Simulation summary

## amorphous Ga-Zn oxide (Ga:Zn = 1:5), Zn atom (with a share of the trapped electrons; neighbours O at 1.87 Å; nearest metal Zn at 2.45 Å; 3.75 Å from the defect) at an O vacancy holding one H (charge -1; as H on metal; the missing O was bonded to 2 Ga and 1 Zn; nearest metals Ga at 1.6 Å, Zn at 2.0 Å, Ga at 2.9 Å, Zn at 3.0 Å and Zn at 3.3 Å)
r2SCAN results
remark: such values missed their lab check; a learned potential made the glass; metals trap two of the electrons, and in HSE06 such forms are almost never as stable as charge +1
⁶⁷Zn quadrupole coupling constant (C_Q): -50.8 MHz
η_Q: 0.10

## amorphous oxide of In and Zn in the atomic ratio 1:5, Zn atom (bonded to 4 O; 2.88 Å from the defect) at an O vacancy (charge +2; the missing O was bonded to 4 Zn; nearest metals Zn at 1.9 Å, Zn at 2.0 Å, Zn at 2.1 Å, Zn at 2.9 Å and Zn at 3.3 Å)
r2SCAN results
remark: such values missed their lab check; a learned potential made the glass
⁶⁷Zn quadrupole coupling constant (C_Q): 16.7 MHz
η_Q: 0.12

## amorphous InGaZnO4 quenched at 270 K/ps, Zn atom (bonded to 4 O; 3.58 Å from the defect) at an O vacancy with one H 2.7 Å away (charge -1; as H on metal; the missing O was bonded to 1 In, 1 Ga and 1 Zn; the metals nearest to the vacant site are In at 1.3 Å, Ga at 1.6 Å, Zn at 2.7 Å, In at 3.1 Å and Ga at 3.4 Å)
HSE06 on r2SCAN geometries results
remark: such values missed their lab check; a learned potential made the glass; metals trap two of the electrons, and in HSE06 such forms are almost never as stable as charge +1
⁶⁷Zn quadrupole coupling constant (C_Q): 26.3 MHz

## amorphous oxide of In and Zn in the atomic ratio 1:1, Zn atom (neighbours O at 1.93, 1.97 and 2.00 Å; H at 1.68 Å; nearest metal Zn at 2.77 Å; 1.68 Å from the defect) at an O vacancy holding one H (charge +1; as H on metal; the missing O was bonded to 1 In and 2 Zn; nearest metals Zn at 1.7 Å, Zn at 1.9 Å, In at 2.2 Å, Zn at 3.3 Å and Zn at 3.5 Å)
r2SCAN results
remark: such values missed their lab check; a learned potential made the glass
⁶⁷Zn quadrupole coupling constant (C_Q): 16.6 MHz
η_Q: 0.55

## amorphous In-Ga-Zn oxide (In:Ga:Zn = 1:3:6), Zn atom (bonded to 4 O at 1.90 to 2.04 Å), defect-free, quenched sample 5
r2SCAN results
remark: such values missed their lab check; a learned potential made the glass
⁶⁷Zn quadrupole coupling constant (C_Q): -19.0 MHz
η_Q: 0.15

## amorphous oxide of Ga and Zn in the atomic ratio 1:2, Zn atom (bonded to 4 O; 2.42 Å from the defect) at an O vacancy holding two H (charge +2; as one H on metal and a hydroxyl; the missing O was bonded to 1 Ga and 3 Zn; nearest metals Zn at 1.7 Å, Zn at 2.0 Å, Zn at 2.9 Å, Ga at 3.0 Å and Zn at 3.1 Å)
HSE06 on r2SCAN geometries results
remark: such values missed their lab check; a learned potential made the glass; includes a lasting rearrangement of the glass
⁶⁷Zn quadrupole coupling constant (C_Q): 40.1 MHz

## a-InGaZnO (In:Ga:Zn = 2:1:2), Zn atom (bonded to 4 O; 2.34 Å from the defect) at interstitial H (charge -1; as a hydroxyl; nearest metals Zn at 2.3 Å, Zn at 2.4 Å, In at 2.4 Å, Zn at 2.5 Å and Ga at 3.3 Å)
HSE06 on r2SCAN geometries results
remark: such values missed their lab check; a learned potential made the glass; it may ionize in a larger cell; metals trap two of the electrons, and in HSE06 such forms are almost never as stable as charge +1
⁶⁷Zn quadrupole coupling constant (C_Q): -15.2 MHz

## amorphous Ga-Zn oxide (Ga:Zn = 2:1), Zn atom (bonded to 6 O; 3.82 Å from the defect) at interstitial H (charge -1; as H on metal; nearest metals Ga at 1.7 Å, Zn at 1.8 Å, Ga at 2.2 Å, Zn at 3.0 Å and Ga at 3.1 Å)
HSE06 on r2SCAN geometries results
remark: such values missed their lab check; a learned potential made the glass; usually not the lowest form at this charge
⁶⁷Zn quadrupole coupling constant (C_Q): 9.4 MHz

## amorphous oxide of In and Zn in the atomic ratio 1:2, Zn atom (bonded to 4 O; 3.30 Å from the defect) at an O vacancy holding two H (charge +2; as one H on metal and a hydroxyl; the missing O was bonded to 1 In and 3 Zn; nearest metals Zn at 1.9 Å, Zn at 2.0 Å, In at 2.2 Å, Zn at 2.2 Å and Zn at 2.8 Å)
LAK on r2SCAN geometries results
remark: such values missed their lab check; a learned potential made the glass
⁶⁷Zn quadrupole coupling constant (C_Q): 20.9 MHz

## amorphous oxide of Ga and Zn in the atomic ratio 5:1, Zn atom (bonded to 4 O at 1.90 to 2.09 Å), defect-free, quenched sample 6
HSE06 on r2SCAN geometries results
remark: such values missed their lab check; a learned potential made the glass
⁶⁷Zn quadrupole coupling constant (C_Q): 19.0 MHz

## amorphous oxide of Ga and Zn in the atomic ratio 1:1, Zn atom (bonded to 4 O; to 5 O without the defect; 2.39 Å from the defect) at an O vacancy holding one H (charge +1; as H on metal; the missing O was bonded to 2 Ga and 2 Zn; nearest metals Ga at 1.8 Å, Ga at 2.1 Å, Zn at 2.4 Å, Zn at 2.4 Å and Zn at 3.5 Å)
LAK on r2SCAN geometries results
remark: such values missed their lab check; a learned potential made the glass; the sign means little, as η is near 1
⁶⁷Zn quadrupole coupling constant (C_Q): 14.7 MHz

## a-InGaZnO (In:Ga:Zn = 2:3:1), Zn atom (bonded to 4 O at 1.93 to 2.08 Å), defect-free, quenched sample 5
r2SCAN results
remark: such values missed their lab check; a learned potential made the glass; the sign means little, as η is near 1
⁶⁷Zn quadrupole coupling constant (C_Q): 17.0 MHz
η_Q: 0.94

## a-InGaZnO (In:Ga:Zn = 1:1:2), Zn atom (bonded to 4 O; 3.73 Å from the defect) at an O vacancy (charge +2; the missing O was bonded to 1 In and 2 Ga; nearest metals Ga at 1.8 Å, In at 2.4 Å, Ga at 2.7 Å, Ga at 3.2 Å and In at 3.6 Å)
HSE06 on r2SCAN geometries results
remark: such values missed their lab check; a learned potential made the glass
⁶⁷Zn quadrupole coupling constant (C_Q): 31.0 MHz

## amorphous oxide of In and Zn in the atomic ratio 1:3, Zn atom (neighbours O at 1.90, 1.98 and 1.98 Å; H at 1.67 Å; nearest metal Zn at 2.82 Å; 1.67 Å from the defect) at an O vacancy holding one H (charge +1; as H on metal; the missing O was bonded to 1 In and 3 Zn; nearest metals Zn at 1.8 Å, In at 2.1 Å, Zn at 2.5 Å, Zn at 2.6 Å and Zn at 2.9 Å)
LAK on r2SCAN geometries results
remark: such values missed their lab check; a learned potential made the glass
⁶⁷Zn quadrupole coupling constant (C_Q): -14.2 MHz
η_Q: 0.84

## amorphous In-Ga-Zn oxide (In:Ga:Zn = 1:1:4), Zn atom (bonded to 4 O; 2.29 Å from the defect) at an O vacancy (charge +2; the missing O was bonded to 1 Ga and 3 Zn; nearest metals Ga at 1.8 Å, Zn at 2.0 Å, Zn at 2.3 Å, Zn at 2.5 Å and Ga at 2.9 Å)
r2SCAN results
remark: such values missed their lab check; a learned potential made the glass
⁶⁷Zn quadrupole coupling constant (C_Q): 28.9 MHz
η_Q: 0.42

## a-InGaZnO (In:Ga:Zn = 1:2:1), Zn atom (bonded to 3 O; to 4 O without the defect; 2.65 Å from the defect) at an O vacancy (charge +2; the missing O was bonded to 1 In, 1 Ga and 2 Zn; nearest metals Ga at 2.5 Å, In at 2.6 Å, Zn at 2.6 Å, Zn at 3.4 Å and Ga at 3.5 Å)
r2SCAN results
remark: such values missed their lab check; a learned potential made the glass
⁶⁷Zn quadrupole coupling constant (C_Q): 51.4 MHz
η_Q: 0.33

## amorphous In-Ga-Zn oxide (In:Ga:Zn = 2:1:3), Zn atom (bonded to 4 O; 2.44 Å from the defect) at interstitial H (charge -1; as H on metal; nearest metals In at 1.8 Å, Zn at 2.4 Å, Zn at 2.5 Å, In at 2.8 Å and Zn at 3.0 Å)
LAK on r2SCAN geometries results
remark: such values missed their lab check; a learned potential made the glass; usually not the lowest form at this charge
⁶⁷Zn quadrupole coupling constant (C_Q): 27.0 MHz

## a-InGaZnO (In:Ga:Zn = 4:1:1), Zn atom (bonded to 4 O at 1.92 to 2.07 Å), defect-free, quenched sample 7
HSE06 on r2SCAN geometries results
remark: such values missed their lab check; a learned potential made the glass
⁶⁷Zn quadrupole coupling constant (C_Q): 20.2 MHz